Computed values

Formula & System & Theory & Remark & Result \\
\hline
hydroxylated monoclinic HfO2(001), with 7.6 bridging OH per nm² & band of the O-H stretch of hydrogen-bonded OH bonded to two Hf (the lower in wavenumber of 2 such; one mode per cell) at the reacting site after the step O-H* + MoO2Cl2 → O-MoO2Cl* + HCl, 1.1 nm² cell & r²SCAN+rVV10 & the product may have lower forms & mean length of the stretching bonds 1.002 Å; Cartesian force constant between the bond's two atoms (along the bond) 32.1 eV/Å²; hydrogen-bond length from H to O 1.72 Å \\
pristine Mo(110) slab & band of the symmetric C-H stretch of CH3 bonded to three Mo (one mode per cell) at the reacting site after the step OMe* → O* + CH3* (earlier: OMe is adsorbed alone), supercell cross-section 1.1 nm² & rev-vdW-DF2 & the product may have lower forms & mean length of the stretching bonds 1.135 Å \\
(101) surface of α-cristobalite SiO2 with 4.9 Q³ silanols/nm² & band of the symmetric Si-Cl stretch of Cl bonded to Si (one mode per cell) at the reacting site after the step O-SiMe3* + SiCl4 → O-SiCl3* + SiMe3Cl (earlier: SiMe3(NMe2) binds at O-H and loses NMe2 as HNMe2), supercell cross-section 1.6 nm² & DFT-PBEsol & the product may have lower forms & mean length of the stretching bonds 2.032 Å \\
β-Si3N4(0001) with 6.0 NH2/nm² and 6.0 NH/nm² & band of the antisymmetric N-C stretch of CH3 bonded to N (mixed with the rock of CH3 bonded to N; 2 modes per cell) at the reacting site after the step N-H* + HfCp(NMe2)3 → N-Hf(C5H5)(NMe2)2* + HNMe2, supercell cross-section 1.5 nm² & DFT-PBEsol & the product may have lower forms & mean length of the stretching bonds 1.446 Å \\
pristine Ru(0001) slab & band of the symmetric Ru-C stretch of CH2 bonded to C and three Ru (mixed with the skeletal bend at Ru bonded to C and 9 Ru; one mode per cell) at the reacting site before the step Et* → CH2=CH2* + H* (earlier: Et is adsorbed alone), supercell cross-section 1.0 nm² & r²SCAN+rVV10 & - & mean length of the stretching bonds 2.205 Å; Cartesian force constant between the bond's two atoms (along the bond) 3.3 eV/Å²; share of the named motion in the band 60 % \\
pristine Ir(111) slab & band of the O-C stretch of CH3 bonded to O (one mode per cell) at the reacting site before the step OMe* + H* → MeOH (earlier: MeOH dissociates at a bond to H), supercell cross-section 1.0 nm² & DFT-PBEsol & - & mean length of the stretching bonds 1.367 Å \\
hydroxylated α-Al2O3(0001) with a bridging OH density of 15.3 nm⁻² & band of the C-C stretch of CH2 bonded to C and Ru (mixed with the C-C stretch of CH3 bonded to C; the lower in wavenumber of 2 such; one mode per cell) at the reacting site after the step Ru(dmbd)(CO)3 → Ru(dmbd)(CO)2* + CO (dmbd = 2,3-dimethylbutadiene), supercell cross-section 1.4 nm² & DFT-PBEsol & the product may have lower forms & mean length of the stretching bonds 1.440 Å \\
dimerized Ge(100) slab (2×1 reconstruction, one terminal H per dimer atom) & band of the Ge-N stretch of N bonded to two C and Ge (mixed with the skeletal bend at N bonded to two C and Ge; the higher in wavenumber of 2 such; one mode per cell) at the reacting site after the step Ge-H* + Hf(NEtMe)4 → Ge-NEtMe* + HfH(NEtMe)3, supercell cross-section 1.3 nm² & DFT-PBEsol & the product may have lower forms & mean length of the stretching bonds 1.858 Å \\